DFT results

amorphous phase of InGaZnO4 (270 K/ps quench), O atom (bonded to 2 In and 1 Ga; 3.76 Å from the defect) at an O vacancy (charge +2; the missing O was bonded to 2 In, 1 Ga and 1 Zn; nearest metals In at 2.3 Å, Zn at 2.5 Å, In at 3.0 Å, Ga at 3.3 Å and Ga at 3.4 Å) by DFT-r2SCAN (remark: such values missed their lab check; a learned potential made the glass; includes a lasting rearrangement of the glass) => ¹⁷O NMR quadrupolar coupling parameter C_Q 5.11 MHz, quadrupolar asymmetry 0.23